Simulation summary

## the reaction CH3CH2CH2* → CH3CH2CH* + H* on Al/Sc-terminated Al3Sc(111)
RPBE//rev-vdW-DF2 results
remark: not checked against measurements
reaction energy (each species adsorbed separately): -0.18 eV

## reaction Mo(N(CH3)2)3* → Mo(N(CH3)2)2* + N(CH3)2* on Mo(111)
RPBE//rev-vdW-DF2 results
remark: this method puts whole depositions too far uphill
reaction energy (each species adsorbed separately): -0.52 eV

## Si(100)-(2×1), with one F on each dimer atom, etch step (*Ge)2(*SiF)SiF + F2(g) → (*Ge)2SiF2 + *SiF2 (F2 breaking the Si-Si dimer bond; Ge in place of two of the site's Si neighbours), 1.18 nm² cell
rev-vdW-DF2//r²SCAN+rVV10 results
remark: not checked against measurements
reaction energy (from the separated reactants to the product): -8.02 eV

## reaction Mo((CH3)3CN)* → Mo(CH3C(CH2)(CH3)N)* + H* on Si-terminated hexagonal MoSi2(10-11)
optB88-vdW//rev-vdW-DF2 results
remark: this method puts whole depositions too far uphill
reaction energy (each species adsorbed separately): -0.03 eV

## amorphous SiO$_2$ surface bearing 4.1 OH groups per nm², reaction O-H* + Ru(tmm)(CO)3 → O-Ru(CO)3(tmm·H)* (Ru(tmm)(CO)3 = tricarbonyl(trimethylenemethane)ruthenium), supercell area of 1.45 nm²
HSE06-D3(BJ)//r²SCAN+rVV10 results
remark: not checked against measurements; one patch of a glass that a learned potential made; the reference surface relaxed to a lower form; the slab has a lower form
reaction energy (from the separated reactants to the adsorbed products): -1.08 eV

## the reaction HCOO* → CO2* + H* on Ru(10-15)
r²SCAN+rVV10//rev-vdW-DF2 results
remark: not checked against measurements
reaction energy (each species adsorbed separately): -0.01 eV

## step in which adsorbed CH$_3$NCH$_2$O and adsorbed O react to give adsorbed CH$_3$NCHO and adsorbed OH on Cu(111)
rev-vdW-DF2 results
remark: not checked against measurements
reaction energy (each species adsorbed separately): -1.30 eV

## NiAl(110) with 1.1 Br per nm² on its terrace, etch step *Al + *Br → AlBr(g) (the Al is an adatom, and takes Br from the terrace), cell area 0.92 nm²
RPBE//r²SCAN+rVV10 results
remark: not checked against measurements
reaction energy (to the separated products): 0.67 eV
reaction energy (to the adsorbed products, before desorption): -1.30 eV
desorption energy of the gaseous product: 1.97 eV

## amorphous TiO$_2$ surface bearing 4.1 OH groups per nm², reaction O-H* + Hf(NMe2)4 → O-Hf(NMe2)3* + HNMe2 (Hf(NMe2)4 = tetrakis(dimethylamido)hafnium) at a full inhibitor layer of bis(dimethylamino)dimethylsilane (bound by SiMe2(NMe2)2 + H* → SiC4H12N* + C2H7N; 2.0 per nm²), supercell area of 1.46 nm²
rev-vdW-DF2//r²SCAN+rVV10 results
remark: not checked against measurements; one patch of a glass that a learned potential made
reaction energy (from the separated reactants to the adsorbed products): -1.38 eV
reaction energy (from the separated reactants to the separated products): -0.89 eV

## the reaction Ni(NO)* → Ni* + NO* on Ni/Si-terminated NiSi(111)
rev-vdW-DF2 results
remark: this method puts whole depositions too far uphill
reaction energy (each species adsorbed separately): -0.72 eV

## TiNI$_2$* + H* -> TiNI* + HI* on N/Ti-terminated TiN (100)
r²SCAN+rVV10//rev-vdW-DF2 results
remark: this method puts whole depositions too far uphill
reaction energy (each species adsorbed separately): 2.47 eV

## elementary step cyclo[C(CH$_2$CH$_3$)(SiCl$_3$)CHCHCHCH]* → cyclo[C(CH$_2$CH$_3$)(SiCl$_2$)CHCHCHCH]* + Cl* over Si-terminated IrSi(011) (lattice parameters b < a < c)
RPBE//rev-vdW-DF2 results
remark: not checked against measurements
reaction energy (each species adsorbed separately): -1.34 eV

## the reaction NH2* → NH* + H* on Si-terminated PtSi(011) (axes b < a < c)
optB88-vdW//rev-vdW-DF2 results
remark: not checked against measurements; the surface itself rearranges
reaction energy (each species adsorbed separately): 0.67 eV

## H abstraction from adsorbed SiH$_2$OC(CH$_3$)(CHC(CH$_3$)(O)), giving SiHOC(CH$_3$)(CHC(CH$_3$)(O))* + H*, on Si-terminated CoSi$_2$(111)
optB88-vdW//rev-vdW-DF2 results
remark: not checked against measurements
reaction energy (each species adsorbed separately): -0.32 eV

## conversion of surface-bound NH$_3$ to surface-bound NH$_2$ and one H adatom on Rh(111) with acac preadsorbed at an areal density of 1.9 nm⁻², 1.57 nm² cell, acac: acetylacetonate
r²SCAN+rVV10//rev-vdW-DF2 results
remark: not checked against measurements; the slab's lower magnetic state isn't used
reaction energy (each species adsorbed separately): 0.27 eV

## the reaction Mo(NH2)Cl5* → Mo(NH)Cl5* + H* on Mo/N-terminated β-Mo2N(001)
r²SCAN+rVV10//rev-vdW-DF2 results
remark: this method puts whole depositions too far uphill; may include the slab's own magnetism
reaction energy (each species adsorbed separately): 0.42 eV